Computed values

| formula | symmetry | case | functional | result |
|---|---|---|---|---|
| CsMo3S3 (cesium molybdenum sulfide) | P63/m | (10-10) slab, slab: large | DFT (r2SCAN) | E_ads(C) from r2SCAN 3.83 eV; E_ads(O) from r2SCAN 1.99 eV; carbon adsorption energy minus oxygen adsorption energy with the r2SCAN meta-GGA functional 1.841 eV |
| MnSn7O16 (manganese tin oxide) | Immm | - | r2SCANh | V/N 11.6 Å3/atom |